Calculated properties

- Si-site vacancy close to the SiO₂/Si₀.₂₅Ge₀.₇₅(001) interface with relaxed Si₀.₂₅Ge₀.₇₅, 0.2 Å into the amorphous SiO2 from interface 1, at a site bonded to 2 O + 2 Si, Fermi level at the VBM of Si0.25Ge0.75, against Si: r2SCAN (remark: one site in one model; the defect moves or rebonds away from this site; includes a wider rearrangement of the stack; not converged with the cell's size; not checked against measurements) E_form(q = -2) 2.83 eV
- 3C-SiC [No. 216], Co(C) center, q = +2, S = 1/2, Co displaced into an interstitial-vacancy-like configuration: r2SCAN cobalt–carbon separation (2 closest C atoms neighbouring Co or its initial position) 2.11 Å, distance r(Co–Si) to the nearest Si (counting atoms neighbouring Co or its initial position) 2.14 Å, length of each of the 2nd through 3rd shortest Co–Si contacts, counting neighbors of Co and of its unrelaxed position 2.14 Å, d(Co–C) for the 3rd closest C neighboring Co or its starting site 2.15 Å, Co–Si distance (4th nearest Si among the neighbors of Co and of its original site) 3.34 Å